| Compound | Symmetry | System | Theory | Electronic DOS in a window of about ±0.4 eV centered on the Fermi energy [states/eV per atom] |
|---|---|---|---|---|
| TaW3S3Se5 | P3m1 | neutral W-site vacancy (V_W) (next to 3 S and 3 Se), cell size N_atoms = 36 | HSE06+D3(BJ) | 0.260 |